DFT results

## Ti7N8 (Fm-3m), compare: mixture
LDA against the same mixture results
energy above the competing phase assemblage in the local-density approximation: 13 meV atom⁻¹

## Pt2In3 (P-3m1), compare: mixture
LDA against the same mixture results
energy above the competing phase assemblage in the local-density approximation: 1 meV atom⁻¹

## Be1 Ca1 O2 (I-42d), compare: mixture
LDA against the same mixture results
energy above the competing phase assemblage in the local-density approximation: 176 meV atom⁻¹

## full-Heusler YPd2Bi, compare: mixture
LDA against the same mixture results
energy above the competing phase assemblage in the local-density approximation: 96 meV atom⁻¹

## Rh3PbB (Pm-3m), compare: mixture
LDA against the same mixture results
energy above the competing phase assemblage in the local-density approximation: 51 meV atom⁻¹

## Ac1 Al1 O3 (Pm-3m), compare: mixture
LDA against the same mixture results
energy above the competing phase assemblage in the local-density approximation: -158 meV atom⁻¹

## K1 P1 Rh1 (P4/nmm), compare: mixture
LDA against the same mixture results
energy above the competing phase assemblage in the local-density approximation: -26 meV atom⁻¹

## LuCCl (C2/m), compare: mixture
LDA against the same mixture results
energy above the competing phase assemblage in the local-density approximation: 92 meV atom⁻¹